Simulation summary

An In atom (neighbours O at 2.15, 2.21, 2.22 and 2.25 Å; H at 2.09 Å; nearest metal Zn at 2.97 Å; 1.85 Å from the defect) with the most spin in its sphere at an O vacancy holding one H (charge 0; as H on metal; the missing O was bonded to 1 In, 1 Ga and 1 Zn; nearest metals In at 1.9 Å, Zn at 2.0 Å, Ga at 2.3 Å, In at 2.8 Å and In at 3.5 Å) in amorphous InGaZnO4 was studied in HSE06 on r2SCAN geometries (remark: a learned potential made the glass; it may ionize in a larger cell; this form is never the stable one in HSE06), where its net s spin on the atom (in its PAW sphere) equals 0.128 electrons, its net p spin on the atom (in its PAW sphere) equals 0.051 electrons and its net d spin on the atom (in its PAW sphere) equals 0.007 electrons.

An O atom (neighbours Zn at 1.97 Å (which has 4 O), Zn at 2.05 Å (4 O), In at 2.15 Å (4 O), In at 2.21 Å (6 O); 3.51 Å from the defect) at an O vacancy (charge +1; the missing O was bonded to 1 In and 3 Zn; nearest metals In at 1.9 Å, Zn at 2.0 Å, Zn at 2.1 Å, Zn at 2.3 Å and Zn at 3.4 Å) in amorphous In-Zn oxide (In:Zn = 1:3) was studied in r2SCAN (remark: a learned potential made the glass; it may ionize in a larger cell; this form is never the stable one in HSE06), where its net s spin on the atom (in its PAW sphere) equals 0.003 electrons and its net p spin on the atom (in its PAW sphere) equals 0.032 electrons.

An In atom (neighbours O at 2.06, 2.11, 2.13, 2.23 and 2.25 Å; nearest metal In at 3.11 Å; 4.75 Å from the defect) at an O vacancy (charge +1; the missing O was bonded to 2 In and 1 Ga; nearest metals In at 1.5 Å, Ga at 2.6 Å, In at 2.7 Å, Zn at 3.2 Å and In at 4.7 Å) in a-InGaZnO (In:Ga:Zn = 4:1:1) was studied in r2SCAN (remark: a learned potential made the glass; this form is never the stable one in HSE06), where its net s spin on the atom (in its PAW sphere) equals 0.001 electrons, its net p spin on the atom (in its PAW sphere) equals 0.001 electrons and its net d spin on the atom (in its PAW sphere) equals 0.001 electrons.

A Ga atom (neighbours O at 1.93, 1.94, 1.98, 2.03 and 2.12 Å; nearest metal Ga at 2.99 Å; 4.5 Å from the defect) at an O vacancy (charge +1; the missing O was bonded to 3 Ga; nearest metals Ga at 1.7 Å, Ga at 1.9 Å, Ga at 2.1 Å, Ga at 3.0 Å and Ga at 3.5 Å) in amorphous Ga2O3 was studied in LAK on r2SCAN geometries (remark: a learned potential made the glass; this form is never the stable one in HSE06), where its net s spin on the atom (in its PAW sphere) equals 0.004 electrons, its net p spin on the atom (in its PAW sphere) equals 0.005 electrons and its net d spin on the atom (in its PAW sphere) equals 0.001 electrons.

Within LAK on r2SCAN geometries, a Zn atom (neighbours O at 1.95, 1.98, 2.01 and 2.04 Å; nearest metal Ga at 3.01 Å; 3.17 Å from the defect) at interstitial H (charge 0; as H on metal; nearest metals Zn at 1.6 Å, Ga at 2.6 Å, Zn at 3.2 Å, Ga at 3.4 Å and In at 3.4 Å) in a-InGaZnO (In:Ga:Zn = 1:2:1) (remark: a learned potential made the glass; the structure isn't a minimum in HSE06; this form is never the stable one in HSE06) is found to have a net s spin on the atom (in its PAW sphere) of -0.002 electrons, a net p spin on the atom (in its PAW sphere) of -0.002 electrons and a net d spin on the atom (in its PAW sphere) of 0.003 electrons.

Within r2SCAN, a Ga atom (neighbours O at 1.81, 1.83, 1.88 and 1.91 Å; nearest metal Zn at 2.85 Å; 4.44 Å from the defect) at an O vacancy (charge +1; the missing O was bonded to 1 Ga and 3 Zn; nearest metals Zn at 1.4 Å, Ga at 1.6 Å, Ga at 3.2 Å, Zn at 3.2 Å and Ga at 3.6 Å) in amorphous In-Ga-Zn oxide (In:Ga:Zn = 1:3:2) (remark: a learned potential made the glass; this form is never the stable one in HSE06) is found to have a net s spin on the atom (in its PAW sphere) of 0.001 electrons, a net p spin on the atom (in its PAW sphere) of 0.001 electrons and a net d spin on the atom (in its PAW sphere) of 0.001 electrons.

An In atom (neighbours O at 2.10, 2.13, 2.15 and 2.17 Å; nearest metal Zn at 3.01 Å; 2.05 Å from the defect) with the most spin in its sphere at an O vacancy (charge +1; the missing O was bonded to 1 In and 3 Zn; nearest metals Zn at 1.8 Å, In at 2.0 Å, Zn at 2.5 Å, Zn at 2.8 Å and Zn at 3.7 Å) in a-InGaZnO (In:Ga:Zn = 5:1:6) was studied in HSE06 on r2SCAN geometries (remark: a learned potential made the glass; it may ionize in a larger cell; this form is never the stable one in HSE06), where its net s spin on the atom (in its PAW sphere) equals 0.104 electrons, its net p spin on the atom (in its PAW sphere) equals 0.070 electrons and its net d spin on the atom (in its PAW sphere) equals 0.013 electrons.

A Ga atom (neighbours O at 1.82, 1.83, 1.85 and 1.88 Å; nearest metal Ga at 3.11 Å; 4.9 Å from the defect) at an O vacancy (charge +1; the missing O was bonded to 1 In, 1 Ga and 2 Zn; nearest metals Zn at 2.2 Å, Ga at 2.3 Å, In at 2.5 Å, Zn at 2.7 Å and Zn at 2.9 Å) in a-InGaZnO (In:Ga:Zn = 1:1:2) was studied in r2SCAN (remark: a learned potential made the glass; this form is never the stable one in HSE06), where its net s spin on the atom (in its PAW sphere) equals 0.002 electrons, its net p spin on the atom (in its PAW sphere) equals 0.002 electrons and its net d spin on the atom (in its PAW sphere) equals 0.001 electrons.

Within r2SCAN, an In atom (neighbours O at 2.17, 2.17, 2.18, 2.19, 2.25 and 2.25 Å; nearest metal Zn at 2.98 Å; 4.71 Å from the defect) at an O vacancy (charge +1; the missing O was bonded to 4 Zn; nearest metals Zn at 1.9 Å, Zn at 2.0 Å, Zn at 2.3 Å, Zn at 2.5 Å and Zn at 2.6 Å) in a-InGaZnO (In:Ga:Zn = 1:3:6) (remark: a learned potential made the glass; it may ionize in a larger cell; this form is never the stable one in HSE06) is found to have a net s spin on the atom (in its PAW sphere) of 0.004 electrons, a net p spin on the atom (in its PAW sphere) of 0.000 electrons and a net d spin on the atom (in its PAW sphere) of 0.000 electrons.

Within LAK on r2SCAN geometries, an O atom (neighbours Ga at 1.80 Å (which has 3 O), Zn at 1.87 Å (4 O), Zn at 1.91 Å (4 O); 2.91 Å from the defect) at an O vacancy (charge +1; the missing O was bonded to 2 Ga and 1 Zn; nearest metals Ga at 1.7 Å, Zn at 1.9 Å, Zn at 2.5 Å, Ga at 3.2 Å and Zn at 3.6 Å) in a-GaZnO (Ga:Zn = 1:2) (remark: a learned potential made the glass; this form is never the stable one in HSE06) is found to have a net s spin on the atom (in its PAW sphere) of 0.005 electrons and a net p spin on the atom (in its PAW sphere) of 0.056 electrons.

Within HSE06 on r2SCAN geometries, an In atom (neighbours O at 2.14, 2.15, 2.16, 2.22 and 2.23 Å; nearest metal Ga at 3.00 Å; 4.3 Å from the defect) at an O vacancy (charge +1; the missing O was bonded to 1 In and 2 Ga; nearest metals In at 1.2 Å, Ga at 2.6 Å, Ga at 3.1 Å, Ga at 3.3 Å and Zn at 3.4 Å) in a-InGaZnO (In:Ga:Zn = 1:4:1) (remark: a learned potential made the glass; this form is never the stable one in HSE06) is found to have a net s spin on the atom (in its PAW sphere) of 0.002 electrons, a net p spin on the atom (in its PAW sphere) of 0.000 electrons and a net d spin on the atom (in its PAW sphere) of 0.000 electrons.

Within HSE06 on r2SCAN geometries, a Zn atom (neighbours O at 1.91, 1.95 and 1.95 Å; nearest metal Zn at 2.77 Å; 3.96 Å from the defect) at an O vacancy holding one H (charge 0; as H on metal; the missing O was bonded to 4 Zn; nearest metals Zn at 1.8 Å, Zn at 1.8 Å, Zn at 2.2 Å, Zn at 2.7 Å and Zn at 3.3 Å) in amorphous Ga-Zn oxide (Ga:Zn = 1:5) (remark: a learned potential made the glass; it may ionize in a larger cell; this form is never the stable one in HSE06) is found to have a net s spin on the atom (in its PAW sphere) of 0.045 electrons, a net p spin on the atom (in its PAW sphere) of 0.052 electrons and a net d spin on the atom (in its PAW sphere) of 0.011 electrons.

Within r2SCAN, an O atom (neighbours In at 2.06 Å (which has 4 O), In at 2.14 Å (5 O), In at 2.30 Å (6 O), In at 2.41 Å (6 O); 2.82 Å from the defect) at an O vacancy (charge +1; the missing O was bonded to 3 In; nearest metals In at 2.1 Å, In at 2.3 Å, In at 2.4 Å, In at 2.8 Å and Ga at 3.7 Å) in a-InGaO (In:Ga = 3:1) (remark: a learned potential made the glass; it may ionize in a larger cell; this form is never the stable one in HSE06) is found to have a net s spin on the atom (in its PAW sphere) of 0.008 electrons and a net p spin on the atom (in its PAW sphere) of 0.057 electrons.

Within LAK on r2SCAN geometries, an In atom (neighbours O at 2.02, 2.04, 2.05 and 2.08 Å; nearest metal Zn at 3.01 Å; 3.99 Å from the defect) at an O vacancy (charge +1; the missing O was bonded to 1 In, 2 Ga and 1 Zn; nearest metals In at 1.8 Å, Ga at 2.1 Å, Zn at 2.1 Å, Ga at 2.2 Å and In at 3.8 Å) in a-InGaZnO (In:Ga:Zn = 3:1:2) (remark: a learned potential made the glass; it may ionize in a larger cell; this form is never the stable one in HSE06) is found to have a net s spin on the atom (in its PAW sphere) of 0.003 electrons, a net p spin on the atom (in its PAW sphere) of 0.001 electrons and a net d spin on the atom (in its PAW sphere) of 0.000 electrons.

An H atom (neighbours Zn at 1.63 Å (which has 3 O), In at 2.09 Å (5 O); nearest O at 2.24 and 2.50 Å; H at 1.94 Å) with the most spin in its sphere at an O vacancy holding two H (charge +1; as two H on metals; the missing O was bonded to 1 In, 1 Ga and 1 Zn; nearest metals Zn at 1.7 Å, Ga at 2.0 Å, In at 2.3 Å, Ga at 2.8 Å and Zn at 3.6 Å) in a-InGaZnO (In:Ga:Zn = 2:1:1) was studied in r2SCAN (remark: a learned potential made the glass; the structure isn't a minimum in HSE06; this form is never the stable one in HSE06), where its net s spin on the atom (in its PAW sphere) equals 0.164 electrons.

Within r2SCAN, a Zn atom (neighbours O at 1.94, 2.02 and 2.02 Å; H at 1.80 Å; nearest metal Ga at 2.78 Å; 1.8 Å from the defect) at an O vacancy holding one H (charge 0; as H on metal; the missing O was bonded to 2 Ga and 1 Zn; nearest metals Ga at 1.7 Å, Ga at 2.1 Å, Zn at 2.2 Å, Ga at 3.1 Å and Ga at 3.3 Å) in a-GaZnO (Ga:Zn = 2:1) (remark: a learned potential made the glass; it may ionize in a larger cell; this form is never the stable one in HSE06) is found to have a net s spin on the atom (in its PAW sphere) of 0.010 electrons, a net p spin on the atom (in its PAW sphere) of 0.009 electrons and a net d spin on the atom (in its PAW sphere) of 0.002 electrons.

An O atom (neighbours Ga at 1.85 Å (which has 3 O), In at 2.09 Å (4 O), In at 2.10 Å (6 O); 2.98 Å from the defect) at an O vacancy (charge +1; the missing O was bonded to 1 In, 1 Ga and 1 Zn; nearest metals Ga at 1.9 Å, Zn at 2.1 Å, Zn at 2.6 Å, In at 3.0 Å and Ga at 3.7 Å) in a-InGaZnO (In:Ga:Zn = 2:1:2) was studied in HSE06 on r2SCAN geometries (remark: a learned potential made the glass; this form is never the stable one in HSE06), where its net s spin on the atom (in its PAW sphere) equals 0.007 electrons and its net p spin on the atom (in its PAW sphere) equals 0.054 electrons.

Within LAK on r2SCAN geometries, an O atom (neighbours Ga at 1.87 Å (which has 4 O), Ga at 1.88 Å (3 O), Zn at 2.08 Å (4 O), Zn at 2.23 Å (5 O); 3.48 Å from the defect) at an O vacancy holding one H (charge 0; as H on metal; the missing O was bonded to 3 Ga; nearest metals Ga at 1.7 Å, Ga at 2.2 Å, Ga at 2.4 Å, Ga at 3.1 Å and Zn at 3.5 Å) in amorphous Ga-Zn oxide (Ga:Zn = 5:1) (remark: a learned potential made the glass; this form is never the stable one in HSE06) is found to have a net s spin on the atom (in its PAW sphere) of 0.010 electrons and a net p spin on the atom (in its PAW sphere) of 0.058 electrons.

An In atom (neighbours O at 2.17, 2.18, 2.20, 2.20, 2.20 and 2.26 Å; nearest metal Zn at 3.16 Å; 5.67 Å from the defect) at an O vacancy holding one H (charge 0; as H on metal; the missing O was bonded to 2 In and 1 Zn; nearest metals Zn at 1.8 Å, In at 2.1 Å, In at 2.3 Å, In at 3.4 Å and Zn at 3.4 Å) in a-InGaZnO (In:Ga:Zn = 2:1:3) was studied in HSE06 on r2SCAN geometries (remark: a learned potential made the glass; it may ionize in a larger cell; this form is never the stable one in HSE06), where its net s spin on the atom (in its PAW sphere) equals 0.003 electrons, its net p spin on the atom (in its PAW sphere) equals 0.002 electrons and its net d spin on the atom (in its PAW sphere) equals 0.001 electrons.

Within HSE06 on r2SCAN geometries, an H atom (neighbours Zn at 1.64 Å (which has 3 O), Zn at 1.69 Å (3 O); nearest O at 2.67 and 2.79 Å) at an O vacancy holding one H (charge 0; as H on metal; the missing O was bonded to 4 Zn; nearest metals Zn at 1.7 Å, Zn at 1.8 Å, Zn at 2.3 Å, Zn at 3.2 Å and Zn at 3.4 Å) in amorphous In-Zn oxide (In:Zn = 1:2) (remark: a learned potential made the glass; this form is never the stable one in HSE06) is found to have a net s spin on the atom (in its PAW sphere) of 0.002 electrons.